Bi2 Co1 Hf2 Ir1 (No. 6); r2SCAN meta-GGA; energy spacing of the two uppermost valence bands: 0.00 eV